Calculated properties

With DFT-PBEsol, we obtain for MgAu2Sn (Fm-3m) (remark: without LO-TO splitting) a highest zone-center phonon frequency of 189 cm⁻¹.